DFT results

We ran transition-state theory on ωB97M-V//r²SCAN+rVV10 on the reaction O-H* + HfCl4 → O-HfCl3* + HCl (first ligand exchange) on Si(100)-(2×1), OH + H on every dimer, non-alternating (all OH on the same side of the dimer row) (1.18 nm² surface cell) (remark: r2SCAN+rVV10 missed its lab check on barriers) and found that its log10 of the rate constant of crossing the barrier in s⁻¹ (from the adsorbed state, 100 °C) is 2.4, its log10 of the rate constant of crossing the barrier in s⁻¹ (from the adsorbed state, 200 °C) is 4.6, its log10 of the rate constant of crossing the barrier in s⁻¹ (from the adsorbed state, 300 °C) is 6.0 and its log10 of the rate constant of crossing the barrier in s⁻¹ (from the adsorbed state, 400 °C) is 7.1. When the reaction O-H* + O-BCl2* → (O)2BCl* + HCl (later ligand exchange; following O-H* + BCl3 → O-BCl2* + HCl; the grafted B is bonded to one O of the surface) on α-cristobalite SiO2(101) with 4.9 single silanols per nm² (1.63 nm² cell) is calculated with transition-state theory on RPBE//r²SCAN+rVV10 (remark: r2SCAN+rVV10 missed its lab check on barriers), the log10 of the rate constant of crossing the barrier in s⁻¹ (100 °C) is -3.4, the log10 of the rate constant of crossing the barrier in s⁻¹ (200 °C) is -0.5, the log10 of the rate constant of crossing the barrier in s⁻¹ (300 °C) is 1.4 and the log10 of the rate constant of crossing the barrier in s⁻¹ (400 °C) is 2.8.